According to r2SCAN meta-GGA, CaAuLi3 (I4mm) has a density of states N(E) averaged over approximately E$_{F}$ ± 0.2 eV of 0.485 states/eV per atom, a Hill-averaged shear modulus G$_{H}$ of 10.24 GPa, a Hill Young's modulus E$_{H}$ of 26.61 GPa, a c$_{11}$ of 39.69 GPa, a c$_{12}$ of 22.28 GPa and a c$_{13}$ of 14.49 GPa.